Calculated properties

| Crystal | Space group | Case | Theory | Remark | Result |
|---|---|---|---|---|---|
| orthorhombic intermetallic Ni2AgCu6Sn3 | Imm2, orthorhombic | at 5 GPa | PBEsol | - | DOS within ~0.4 eV of E_F 0.379 states/eV per atom |
| tetragonal intermetallic Rh3Ni3Ru2Al8 | P4mm, tetragonal | - | HSE06 | - | DOS within ~0.4 eV of E_F 0.215 states/eV per atom |
| orthorhombic YbI2 (ytterbium diiodide) | Pnma, orthorhombic | using the EuI2 cell parameters | PBEsol | doubtful | calculated bandgap energy 0.70 eV |
| MgGa2Se4 | P-42m | - | MS-B86bl | doubtful | m_h* (harmonic average over directions) 0.874 m₀ |
| tetragonal uranium cobalt germanide UCo2Ge2 | I4/mmm, tetragonal | +1.6% biaxial strain parallel to (001) | PBEsol | without LO-TO splitting | highest optical phonon frequency at Γ 299 cm^-1 |
| monoclinic Ag2GeMgTe4 | C2, monoclinic | - | PBEsol | - | V/N 31.0 Å3/atom |
| hexagonal intermetallic Ni3In2Bi | P6/mmm, hexagonal | +2.25% (0001) biaxial strain, out-of-plane dimension fixed | OFR2 | - | DOS within ~0.2 eV of E_F 0.757 states/eV per atom; E(ε) − E(0) 14.11 meV per atom; mean in-plane normal stress in the tension-positive convention 5.470 GPa |
| Pt5S | C2/m | - | PBEsol | - | E_f 0.06 eV per atom |